Calculated properties

DFT-r2SCAN run on AlN (aluminium nitride), pair made of Ga substituting for Al and S substituting for N, charge +1, atom: Al with 3 N at 1.85 Å and 1 S at 2.26 Å, 2.3 Å from the defect finished: ground-state q_Bader(Al) = 2.40 e, Bader charge difference Δq of Al (defective minus pristine crystal) = -0.01 e